When Ti₈In₄CN₃ in P-3m1, no. 164 is calculated with r2SCAN, the plasma frequency is 2.81 eV, the √⟨v_F²⟩ is 2.80 ×10⁵ m/s, the product of resistivity and mean free path is 21.3 ×10⁻¹⁶ Ω m², the plasma frequency along the direction where it is lowest is 1.89 eV, the maximum plasma energy ħω_p is 3.17 eV and the ρλ product along the best axis is 16.1 ×10⁻¹⁶ Ω m².
When HfZrMnIr in F-43m, no. 216 is calculated with r2SCAN, the plasma frequency is 2.89 eV, the √⟨v_F²⟩ is 5.45 ×10⁵ m/s and the product of resistivity and mean free path is 34.7 ×10⁻¹⁶ Ω m².
When NiRhAuSn in F-43m, no. 216 is calculated with r2SCAN, the plasma frequency is 5.75 eV, the √⟨v_F²⟩ is 5.49 ×10⁵ m/s and the product of resistivity and mean free path is 8.84 ×10⁻¹⁶ Ω m².
When Ca₄Y₃ScSe₈ in R-3m, no. 166 is calculated with r2SCAN, the plasma frequency is 3.95 eV, the √⟨v_F²⟩ is 6.05 ×10⁵ m/s, the product of resistivity and mean free path is 20.0 ×10⁻¹⁶ Ω m², the plasma frequency along the direction where it is lowest is 3.16 eV, the maximum plasma energy ħω_p is 4.29 eV and the ρλ product along the best axis is 17.3 ×10⁻¹⁶ Ω m².
When RhGa₃ in P4₂/mnm, no. 136 is calculated with r2SCAN, the plasma frequency is 1.82 eV, the √⟨v_F²⟩ is 3.77 ×10⁵ m/s, the product of resistivity and mean free path is 59.1 ×10⁻¹⁶ Ω m², the plasma frequency along the direction where it is lowest is 1.55 eV, the maximum plasma energy ħω_p is 2.27 eV and the ρλ product along the best axis is 39.1 ×10⁻¹⁶ Ω m².
When BiCu2S3 in Fdd2 is calculated with r2SCAN, the plasma frequency is 1.75 eV, the √⟨v_F²⟩ is 1.93 ×10⁵ m/s, the product of resistivity and mean free path is 34.7 ×10⁻¹⁶ Ω m², the plasma frequency along the direction where it is lowest is 1.25 eV, the maximum plasma energy ħω_p is 2.10 eV and the ρλ product along the best axis is 26.3 ×10⁻¹⁶ Ω m².
When ScTiAs in P4/nmm is calculated with r2SCAN, the plasma frequency is 2.43 eV, the √⟨v_F²⟩ is 2.23 ×10⁵ m/s, the product of resistivity and mean free path is 20.4 ×10⁻¹⁶ Ω m², the plasma frequency along the direction where it is lowest is 1.69 eV, the maximum plasma energy ħω_p is 2.73 eV and the ρλ product along the best axis is 16.5 ×10⁻¹⁶ Ω m².
We ran r2SCAN on Pd₂PtZn₂ in Cmmm, no. 65 and found that its plasma frequency is 6.29 eV, its √⟨v_F²⟩ is 9.45 ×10⁵ m/s, its product of resistivity and mean free path is 12.1 ×10⁻¹⁶ Ω m², its plasma frequency along the direction where it is lowest is 6.22 eV, its maximum plasma energy ħω_p is 6.44 eV and its ρλ product along the best axis is 11.2 ×10⁻¹⁶ Ω m².
When Ni2Bi3Te in C2/m is calculated with r2SCAN, the plasma frequency is 3.25 eV, the √⟨v_F²⟩ is 5.03 ×10⁵ m/s, the product of resistivity and mean free path is 25.2 ×10⁻¹⁶ Ω m², the plasma frequency along the direction where it is lowest is 2.24 eV, the maximum plasma energy ħω_p is 4.52 eV and the ρλ product along the best axis is 14.0 ×10⁻¹⁶ Ω m².
When Nb₃Mn₂Ru in P4/mmm, no. 123 is calculated with r2SCAN, the plasma frequency is 4.27 eV, the √⟨v_F²⟩ is 4.73 ×10⁵ m/s, the product of resistivity and mean free path is 13.9 ×10⁻¹⁶ Ω m², the plasma frequency along the direction where it is lowest is 3.54 eV, the maximum plasma energy ħω_p is 4.59 eV and the ρλ product along the best axis is 12.2 ×10⁻¹⁶ Ω m².
We ran r2SCAN on YCuZnSi₂ in I-4m2, no. 119 and found that its plasma frequency is 3.73 eV, its √⟨v_F²⟩ is 5.73 ×10⁵ m/s, its product of resistivity and mean free path is 22.0 ×10⁻¹⁶ Ω m², its plasma frequency along the direction where it is lowest is 3.71 eV, its maximum plasma energy ħω_p is 3.74 eV and its ρλ product along the best axis is 20.6 ×10⁻¹⁶ Ω m².
When La₂MnFe₂ in C2/m, no. 12 is calculated with r2SCAN, the plasma frequency is 2.08 eV, the √⟨v_F²⟩ is 2.17 ×10⁵ m/s, the product of resistivity and mean free path is 26.7 ×10⁻¹⁶ Ω m², the plasma frequency along the direction where it is lowest is 1.63 eV, the maximum plasma energy ħω_p is 2.42 eV and the ρλ product along the best axis is 20.1 ×10⁻¹⁶ Ω m².
We ran r2SCAN on ordered Mg₃In₁.₅Al₀.₅ in P-3m1, no. 164 and found that its plasma frequency is 7.72 eV, its √⟨v_F²⟩ is 11.6 ×10⁵ m/s, its product of resistivity and mean free path is 10.2 ×10⁻¹⁶ Ω m², its plasma frequency along the direction where it is lowest is 6.93 eV, its maximum plasma energy ħω_p is 8.09 eV and its ρλ product along the best axis is 9.50 ×10⁻¹⁶ Ω m².
We ran r2SCAN on Mg₆IrZn₅ in P2/m, no. 10 and found that its plasma frequency is 5.36 eV, its √⟨v_F²⟩ is 8.25 ×10⁵ m/s, its product of resistivity and mean free path is 14.9 ×10⁻¹⁶ Ω m², its plasma frequency along the direction where it is lowest is 4.13 eV, its maximum plasma energy ħω_p is 5.88 eV and its ρλ product along the best axis is 12.3 ×10⁻¹⁶ Ω m².
We ran r2SCAN on La₂Rh₁₂Si₇ in P-6, no. 174 and found that its plasma frequency is 2.22 eV, its √⟨v_F²⟩ is 3.01 ×10⁵ m/s, its product of resistivity and mean free path is 34.1 ×10⁻¹⁶ Ω m², its plasma frequency along the direction where it is lowest is 1.68 eV, its maximum plasma energy ħω_p is 3.01 eV and its ρλ product along the best axis is 20.4 ×10⁻¹⁶ Ω m².
We ran r2SCAN on Mg₂Pd₄InSn in R-3m, no. 166 and found that its plasma frequency is 6.58 eV, its √⟨v_F²⟩ is 9.29 ×10⁵ m/s, its product of resistivity and mean free path is 11.2 ×10⁻¹⁶ Ω m², its plasma frequency along the direction where it is lowest is 5.75 eV, its maximum plasma energy ħω_p is 6.96 eV and its ρλ product along the best axis is 10.1 ×10⁻¹⁶ Ω m².
We ran r2SCAN on Ag₁₄AuAl in Amm2, no. 38 and found that its plasma frequency is 7.08 eV, its √⟨v_F²⟩ is 11.3 ×10⁵ m/s, its product of resistivity and mean free path is 11.8 ×10⁻¹⁶ Ω m², its plasma frequency along the direction where it is lowest is 6.86 eV, its maximum plasma energy ħω_p is 7.23 eV and its ρλ product along the best axis is 11.5 ×10⁻¹⁶ Ω m².
We ran r2SCAN on Pu₂Au₃Al₄Si₂ in Cmmm, no. 65 and found that its plasma frequency is 2.29 eV, its √⟨v_F²⟩ is 2.43 ×10⁵ m/s, its product of resistivity and mean free path is 27.0 ×10⁻¹⁶ Ω m², its plasma frequency along the direction where it is lowest is 1.49 eV, its maximum plasma energy ħω_p is 2.90 eV and its ρλ product along the best axis is 17.7 ×10⁻¹⁶ Ω m².
When Ba₄Pd₃Ge in Pmm2, no. 25 is calculated with r2SCAN, the plasma frequency is 2.06 eV, the √⟨v_F²⟩ is 3.17 ×10⁵ m/s, the product of resistivity and mean free path is 43.8 ×10⁻¹⁶ Ω m², the plasma frequency along the direction where it is lowest is 1.11 eV, the maximum plasma energy ħω_p is 2.84 eV and the ρλ product along the best axis is 24.7 ×10⁻¹⁶ Ω m².
When NiRhCu₂ in P4mm, no. 99 is calculated with r2SCAN, the plasma frequency is 5.68 eV, the √⟨v_F²⟩ is 5.07 ×10⁵ m/s, the product of resistivity and mean free path is 9.28 ×10⁻¹⁶ Ω m², the plasma frequency along the direction where it is lowest is 5.40 eV, the maximum plasma energy ħω_p is 5.81 eV and the ρλ product along the best axis is 8.23 ×10⁻¹⁶ Ω m².
We ran r2SCAN on YZn₆Ga₆ in Immm, no. 71 and found that its plasma frequency is 5.57 eV, its √⟨v_F²⟩ is 8.73 ×10⁵ m/s, its product of resistivity and mean free path is 14.9 ×10⁻¹⁶ Ω m², its plasma frequency along the direction where it is lowest is 5.24 eV, its maximum plasma energy ħω_p is 6.13 eV and its ρλ product along the best axis is 12.5 ×10⁻¹⁶ Ω m².
When CaLa₂Mg₂ in Cmcm, no. 63 is calculated with r2SCAN, the plasma frequency is 2.19 eV, the √⟨v_F²⟩ is 2.41 ×10⁵ m/s, the product of resistivity and mean free path is 27.4 ×10⁻¹⁶ Ω m², the plasma frequency along the direction where it is lowest is 1.75 eV, the maximum plasma energy ħω_p is 2.56 eV and the ρλ product along the best axis is 21.7 ×10⁻¹⁶ Ω m².
When Ba₂Mg₄Zn₃Al in P-4m2, no. 115 is calculated with r2SCAN, the plasma frequency is 3.41 eV, the √⟨v_F²⟩ is 4.60 ×10⁵ m/s, the product of resistivity and mean free path is 21.5 ×10⁻¹⁶ Ω m², the plasma frequency along the direction where it is lowest is 2.13 eV, the maximum plasma energy ħω_p is 3.90 eV and the ρλ product along the best axis is 16.8 ×10⁻¹⁶ Ω m².
We ran r2SCAN on La₆Ru₂Rh in C2/m, no. 12 and found that its plasma frequency is 3.09 eV, its √⟨v_F²⟩ is 4.07 ×10⁵ m/s, its product of resistivity and mean free path is 22.2 ×10⁻¹⁶ Ω m², its plasma frequency along the direction where it is lowest is 2.64 eV, its maximum plasma energy ħω_p is 3.30 eV and its ρλ product along the best axis is 19.7 ×10⁻¹⁶ Ω m².
When TiCo4Al5 in P4/mmm is calculated with r2SCAN, the plasma frequency is 2.94 eV, the √⟨v_F²⟩ is 3.05 ×10⁵ m/s, the product of resistivity and mean free path is 19.3 ×10⁻¹⁶ Ω m², the plasma frequency along the direction where it is lowest is 2.87 eV, the maximum plasma energy ħω_p is 2.98 eV and the ρλ product along the best axis is 18.9 ×10⁻¹⁶ Ω m².
We ran r2SCAN on La₃ScP₅ in P6₃/mcm, no. 193 and found that its plasma frequency is 4.00 eV, its √⟨v_F²⟩ is 7.00 ×10⁵ m/s, its product of resistivity and mean free path is 23.1 ×10⁻¹⁶ Ω m², its plasma frequency along the direction where it is lowest is 2.43 eV, its maximum plasma energy ħω_p is 6.01 eV and its ρλ product along the best axis is 11.1 ×10⁻¹⁶ Ω m².
When YSnTe in P4/nmm, no. 129 is calculated with r²SCAN+rVV10, the plasma frequency is 4.76 eV, the √⟨v_F²⟩ is 7.25 ×10⁵ m/s, the product of resistivity and mean free path is 18.7 ×10⁻¹⁶ Ω m², the plasma frequency along the direction where it is lowest is 1.85 eV, the maximum plasma energy ħω_p is 5.68 eV and the ρλ product along the best axis is 13.8 ×10⁻¹⁶ Ω m².
We ran r2SCAN on L12 TiZn₃ and found that its plasma frequency is 3.85 eV, its √⟨v_F²⟩ is 3.70 ×10⁵ m/s and its product of resistivity and mean free path is 13.4 ×10⁻¹⁶ Ω m².
When SrNbO₃ in R-3c, no. 167 is calculated with r2SCAN, the plasma frequency is 4.69 eV, the √⟨v_F²⟩ is 6.62 ×10⁵ m/s, the product of resistivity and mean free path is 14.7 ×10⁻¹⁶ Ω m², the plasma frequency along the direction where it is lowest is 4.68 eV, the maximum plasma energy ħω_p is 4.72 eV and the ρλ product along the best axis is 14.5 ×10⁻¹⁶ Ω m².
When Sr₈AgGa₂ in Cm, no. 8 is calculated with r2SCAN, the plasma frequency is 1.36 eV, the √⟨v_F²⟩ is 2.18 ×10⁵ m/s, the product of resistivity and mean free path is 62.8 ×10⁻¹⁶ Ω m², the plasma frequency along the direction where it is lowest is 1.28 eV, the maximum plasma energy ħω_p is 1.44 eV and the ρλ product along the best axis is 55.3 ×10⁻¹⁶ Ω m².
When Ca₅Ga in P4/mmm, no. 123 is calculated with r2SCAN, the plasma frequency is 3.55 eV, the √⟨v_F²⟩ is 4.51 ×10⁵ m/s, the product of resistivity and mean free path is 20.1 ×10⁻¹⁶ Ω m², the plasma frequency along the direction where it is lowest is 3.44 eV, the maximum plasma energy ħω_p is 3.75 eV and the ρλ product along the best axis is 17.2 ×10⁻¹⁶ Ω m².
We ran r²SCAN+rVV10 on C₁₈H₁₆IS₈ in P-1, no. 2 and found that its plasma frequency is 0.81 eV, its √⟨v_F²⟩ is 1.58 ×10⁵ m/s, its product of resistivity and mean free path is 126 ×10⁻¹⁶ Ω m², its plasma frequency along the direction where it is lowest is 0.05 eV, its maximum plasma energy ħω_p is 1.19 eV and its ρλ product along the best axis is 63.6 ×10⁻¹⁶ Ω m².